We ran r2SCAN on Zr2HfO (space group Pnna, #52) and found that its elastic shear modulus is 78 GPa and its Young's modulus is 198 GPa.
When AlMn4GeC2 (space group P-6m2, #187) is calculated with r2SCAN+rVV10, the elastic shear modulus is 81 GPa and the Young's modulus is 211 GPa.
We ran r2SCAN on Hf3Cu2Tl2Se8 (space group C2/m, #12) and found that its elastic shear modulus is 20 GPa and its Young's modulus is 51 GPa.
When V4Cu3CaO12 (space group R-3, #148) is calculated with r2SCAN+U, the elastic shear modulus is 119 GPa and the Young's modulus is 305 GPa.
We ran r2SCAN+rVV10 on BiSb3 (space group R-3m, #166) and found that its elastic shear modulus is 25 GPa and its Young's modulus is 61 GPa.
When UNa3Te4 (space group P2/c, #13) is calculated with r2SCAN, the elastic shear modulus is 12 GPa and the Young's modulus is 31 GPa.
We ran r2SCAN+rVV10 on SnY2Se (space group I4_1/amd, #141) and found that its elastic shear modulus is 42 GPa and its Young's modulus is 104 GPa.
When In5Cu3Er2 (space group Cmc2_1, #36) is calculated with r2SCAN, the elastic shear modulus is 41 GPa and the Young's modulus is 105 GPa.